Simulation summary

With r2SCAN meta-GGA, we obtain for an O atom (neighbours Ga at 1.83 Å (which has 3 O), Ga at 1.85 Å (4 O), In at 2.46 Å (5 O); 2.86 Å from the defect) at an O vacancy (charge +1; the missing O was bonded to 2 In, 1 Ga and 1 Zn; nearest metals Ga at 2.1 Å, In at 2.1 Å, Zn at 2.6 Å, In at 2.6 Å and Zn at 3.5 Å) in InGaZnO4 in a low-density amorphous state at 4.75 g/cm³ (remark: not checked against measurements; a learned potential made the glass; this form is never the stable one in HSE06) a contact hyperfine parameter for O-17 of -64.1 MHz, a smallest-magnitude ¹⁷O A-tensor principal component of -47.5 MHz, a ¹⁷O hyperfine principal value (intermediate in magnitude) of -47.9 MHz and a principal ¹⁷O hyperfine coupling constant of largest magnitude of -96.8 MHz.